Q: What does PW91 give for NaLiMg2V2O8 in Amm2 (remark: doubtful: it includes the strain energy of another functional's geometry)?
A: The mixing enthalpy with respect to Cmcm LiMgVO₄ and Cmcm NaMgVO₄ is 14.17 meV/atom.